the study of doping limits (r2SCAN+rVV10, against HSE06's band edges) run on ordered In0.8Ga0.2As (space group R3m) finished: p-type pinning energy relative to the VBM = -0.69 eV, n-type doping limit below the conduction band minimum = -1.17 eV
r2SCANh run on ordered inverse spinel Mg2MnO4 finished: calculated Eg^dir = 4.04 eV, density = 3.93 g/cm^3, energy above the lowest-energy combination of other phases = -11 meV/atom; vs experiment: Mg2MnO4 (Fd-3m): density 3630 kg/m³